## hexagonal SrCuBi (space group P6$_3$/mmc), compare: mixture
LDA results
volume in LDA: 25.66 Å³ per atom
formation energy in LDA: -0.563 eV per atom

## LiRhSiO4 (space group Imma), compare: mixture
LDA results
volume in LDA: 9.34 Å³ per atom
formation energy in LDA: -2.246 eV per atom